Calculated properties

bare W(110) slab, S atom (bonded to 2 H, and to 2 W of the surface) of intact adsorbed H2S, at a coverage of 0.88/nm²
functional: r2SCAN+rVV10
remark: at best metastable, as a reacted form is lower
S–H bond length: 1.36 Å
length of the S-W bond to the substrate: 2.44 Å
vertical distance above the highest heavy atom of the adsorbate-free surface: 2.1 Å

gaseous Te(tBu)Cl, name: (tert-butyl)chlorotellurium
functional: binary-encounter-Bethe (BEB) theory on G0W0 levels//ωB97X-D3(BJ)
remark: not checked against measurements
electron energy at the peak of the ionisation cross section: 65 eV

Nb_3 cluster adsorbed on Pt(111), lowest in energy among the flat-lying isomers
functional: r2SCAN+rVV10
remark: the program warned about an electronic state
shortest Nb-Nb distance in the cluster: 2.79 Å
d_min(Pt_surf): 2.51 Å
q_B(cluster): 2.79 e
cluster net spin magnetic moment from Hirshfeld analysis: 2.4 μ_B
E_adh, frozen free-cluster reference (positive = bound): 14.34 eV

AlCl3* dissociating to AlCl2* + Cl* on Al/Ni-terminated NiAl(110) at 1.2 iPr-amd/nm², 1.64 nm² cell, iPr-amd: N,N'-diisopropylacetamidinate
functional: r2SCAN+rVV10//rev-vdW-DF2
remark: the same calculation in rev-vdW-DF2 missed its lab check on clean surfaces' barriers; the barrier may be too high, as the path starts above the reactants' lowest state
barrier height from the adsorbed reactant to the transition state: 0.54 eV
TS energy vs. gas-phase reactant: -1.35 eV

amorphous Ga-Zn mixed oxide with a molar Ga-to-Zn ratio of 2:1, O atom (neighbours Zn at 1.86 Å (which has 3 O), Ga at 1.90 Å (4 O), Ga at 1.90 Å (4 O); 3.92 Å from the defect) at an O vacancy (charge +2; the missing O was bonded to 2 Ga and 1 Zn; nearest metals Ga at 2.0 Å, Ga at 2.3 Å, Zn at 2.5 Å, Ga at 3.1 Å and Ga at 3.4 Å)
functional: HSE06 ΔSCF on r2SCAN geometries
remark: not checked against measurements; a learned potential made the glass; includes a lasting rearrangement of the glass; without the cell's charged background, about 0.2 eV higher per unit of positive charge
XPS chemical shift ΔE_b of the O 1s level relative to its mean in the defect-free film: 0.69 eV

gaseous TeH(OEt), name: ethoxohydridotellurium
functional: binary-encounter-Bethe (BEB) theory on G0W0 levels//ωB97X-D3(BJ)
remark: not checked against measurements
electron-impact TICS at 70 eV: 13.3 Å²
electron-impact TICS at 100 eV: 12.7 Å²
electron-impact TICS at 200 eV: 9.86 Å²
electron-impact TICS at 500 eV: 5.69 Å²
electron-impact TICS at 1000 eV: 3.42 Å²

gaseous RhH(acac)F(CO), acac: acetylacetonate
functional: ωB97X-D3(BJ)
remark: a species has a lower, rearranged form
dipole moment: 5.60 D

ZrO2(-111) (monoclinic, clean surface), surface Zr atom (bonded to 6 O, and to O of the adsorbate; 1.1 Å below the adsorbate-free surface's top heavy atom; one of 3 alike) beside reacted Ti(OiPr)4 (split into C9H21O3Ti (on O and Zr) and C3H7O (on Zr)), at a coverage of 0.56/nm²
functional: PBEsol ΔSCF on r2SCAN+rVV10 geometries
remark: its lab check passed, but had no case like this; its calibration, in a metal, may not carry over; other products may be lower; less sure for a transition metal in a compound
Zr 3d5/2 binding energy (referenced to the vacuum level of the adsorbate-free surface, calibrated to one measured line): 186.37 eV

H-terminated diamond(111) (one H per surface C atom), band of the C-H stretch of CH bonded to three C (the higher in wavenumber of 2 such; 3 modes per cell) at the reacting site after the step C-H* + Hf(NMe2)4 → C-Hf(NMe2)3* + HNMe2, 0.9 nm² per periodic cell
functional: rev-vdW-DF2
remark: not checked against measurements; the product may have lower forms
infrared band strength per cell for out-of-plane polarisation: 9.8 km/mol

near-interface V_O in a HfO2/SiO2/Si(001) heterostructure, 0.4 Å into the amorphous SiO2 from interface 3, the second interface of SiO2 with HfO2, at a site bonded to 2 Hf + 1 Si, Fermi level at the VBM of Si, against O2 molecules
functional: r2SCAN
remark: one site in one model; not checked against measurements
ΔE_f, charge state +1: 7.31 eV
ΔE_f, charge state 0: 5.68 eV

amorphous SiO2 with 4.1 OH/nm², band of the Si-C stretch of CH2 bonded to C and Si (mixed with the skeletal bend at Si bonded to C, two Cl and O; symmetric Si-O stretch of O bonded to two Si; one mode per cell) at the reacting site after the step O-H* + Si(nPr)Cl3 → O-Si(nPr)Cl2* + HCl, 1.5 nm² per periodic cell
functional: rev-vdW-DF2
remark: such values missed their lab check in r2SCAN+rVV10; one small patch, and a learned potential made the glass; the product may have lower forms
harmonic vibrational frequency: 764 cm⁻¹

oxygen vacancy in amorphous Sn–Zn–O (Sn:Zn = 1:2), average over sites, Fermi energy at the conduction band bottom, with respect to ½O2
functional: HISS
remark: a learned potential made the glass; not checked against measurements; some of its traps are shallow in r2SCAN, and may ionise in a larger cell
ΔE_f (charge 0): 3.63 eV